DFT results

compound  symmetry  theory  remark  highest zone-center phonon frequency [cm⁻¹]
Cu8Co  I4/mmm, #139  r2SCAN  without LO-TO splitting  241